Computed values

β-plumbous oxide, (100) plane strained biaxially by +2.4% | r²SCAN+rVV10 (remark: doubtful) | hole effective mass (harmonic mean over directions): 2.153 m₀
monoclinic Pb2ZnMgP4O16 (C2/m, no. 12) | r2SCAN meta-GGA | hole effective mass (harmonic mean over directions): 2.054 m₀
3R-Lu2CCl2, ε_[1-100] = +1%, uniaxial | r2SCAN meta-GGA | hole effective mass (harmonic mean over directions): 1.028 m₀
triclinic CaGe2O5 | r2SCAN meta-GGA | hole effective mass (harmonic mean over directions): 2.749 m₀ | median energy of optical excitations: 10.60 eV
cubic AlScBr6 (Fm-3m, no. 225) | DFT (PBEsol) (remark: doubtful) | hole effective mass (harmonic mean over directions): 0.981 m₀
SNAS (Sr3Al3Si2NbO14) | r2SCAN meta-GGA (remark: doubtful) | hole effective mass (harmonic mean over directions): 2.841 m₀
monoclinic Al4BaO7 (C2/c, no. 15), ε_[001] = +2.4%, uniaxial | r2SCAN meta-GGA (remark: doubtful) | hole effective mass (harmonic mean over directions): 1.996 m₀
cubic PuCeBa2O6 (Fm-3m, no. 225) | HISS | hole effective mass (harmonic mean over directions): 1.962 m₀ | max. atomic spin moment ms: 3.529 μB